Computed values

Q: What does r²SCAN give for Ge substituting for Al (next to 8 Al and 4 W) in W2RuAl5 in P4/mmm (1 in 20)?
A: The lattice constant a is 3.795 Å, the lattice constant c is 8.228 Å, the mean distance from the doped site to its 12 nearest neighbours is 2.777 Å and the change in volume per atom is 0.227 %.

Q: What does r²SCAN give for monoclinic Ti3MoC4 in C2/m, #12?
A: The lattice constant a is 10.16 Å, the lattice constant b is 3.058 Å, the lattice constant c is 5.294 Å, the density is 5.897 g/cm³, the mean distance to the nearest neighbour is 2.148 Å and the β of the conventional cell is 100.2 °.

Q: What does r²SCAN give for the Ir_Pb defect in rock-salt lead telluride (1 in 16)?
A: The lattice constant a is 6.486 Å, the mean distance from the doped site to its 6 nearest neighbours is 2.770 Å and the change in volume per atom is -2.333 %.

Task: estimate the r²SCAN result for Fe2CoNi5 in Pbam.
Answer: lattice constant a 4.980 Å, lattice constant b 9.969 Å and lattice constant c 3.497 Å

Q: What does r²SCAN give for Pd8InAl2 in P-1?
A: The lattice constant a is 4.077 Å, the lattice constant b is 6.306 Å and the lattice constant c is 7.146 Å.

Q: What does r²SCAN give for Mo substituting for Al in Al6Ge5 in R-3c (1 in 24)?
A: The lattice constant a is 11.36 Å, the lattice constant c is 11.63 Å, the mean distance from the doped site to its 5 nearest neighbours is 2.608 Å and the change in volume per atom is -0.788 %.

Q: What does r²SCAN give for the I_Se defect in tetragonal Mg2CdZnSe4 in I-42m, #121 (1 in 16)?
A: The lattice constant a is 6.022 Å, the lattice constant c is 11.81 Å, the mean distance from the doped site to its 4 nearest neighbours is 2.947 Å and the change in volume per atom is 3.157 %.

Task: estimate the r²SCAN result for tetragonal ZrInSn2 in P4/mmm, #123.
Answer: lattice constant a 3.917 Å, lattice constant c 6.197 Å, density 7.743 g/cm³, mean distance to the nearest neighbour 3.032 Å and shortest distance between two atoms 2.965 Å

Task: estimate the r²SCAN result for orthorhombic ordered Ga0.5Al0.5Sb in C222, #21.
Answer: lattice constant a 6.154 Å, lattice constant b 18.48 Å and lattice constant c 6.156 Å

Q: What does GGA-PBEsol give for orthorhombic MgFeAlO4 in Imma, #74 (remark: not the ground state)?
A: The lattice constant a is 5.768 Å, the lattice constant b is 5.819 Å, the lattice constant c is 8.248 Å, the density is 4.106 g/cm³, the mean distance to the nearest neighbour is 1.916 Å and the mean distance from Fe to its 4 nearest neighbours is 1.903 Å.

Q: What does r2SCAN+D3(BJ) give for the Nb_Sn defect (site 1 of 3) in trigonal ZrSn3S8 in P3m1, #156 (1 in 9)?
A: The lattice constant a is 3.664 Å, the lattice constant c is 23.71 Å, the mean distance from the doped site to its 6 nearest neighbours is 2.493 Å and the change in volume per atom is -0.237 %.

Q: What does r²SCAN give for the Fe_Nb defect (12-fold site) in tetragonal Nb3B2 in P4/mbm, #127 (1 in 18)?
A: The lattice constant a is 6.173 Å, the lattice constant c is 3.283 Å, the mean distance from the doped site to its 12 nearest neighbours is 2.691 Å and the change in volume per atom is -1.402 %.

Task: estimate the r²SCAN result for the Hg_Al defect (next to 2 Al and 6 Cu) in monoclinic Ca2Cu7Al3 in P2/m, #10 (1 in 6).
Answer: lattice constant a 5.268 Å, lattice constant b 4.091 Å, lattice constant c 8.906 Å, mean distance from the doped site to its 8 nearest neighbours 2.709 Å and change in volume per atom 1.747 %

Q: What does r²SCAN give for triclinic Ga9Al6P3As11Te in P1, #1?
A: The lattice constant a is 6.938 Å, the lattice constant b is 9.832 Å and the lattice constant c is 10.65 Å.

Q: What does r²SCAN give for the Pd_Co defect (5-fold site) in orthorhombic YCo2Ge2 in Cmme, #67 (1 in 12)?
A: The lattice constant a is 5.684 Å, the lattice constant b is 5.691 Å, the lattice constant c is 9.710 Å, the mean distance from the doped site to its 5 nearest neighbours is 2.501 Å and the change in volume per atom is 1.606 %.

Task: estimate the r²SCAN result for orthorhombic BaNiSi in Cmce, #64.
Answer: lattice constant a 10.25 Å, lattice constant b 7.549 Å, lattice constant c 7.540 Å, density 5.104 g/cm³, mean distance to the nearest neighbour 2.606 Å and shortest distance between two atoms 2.207 Å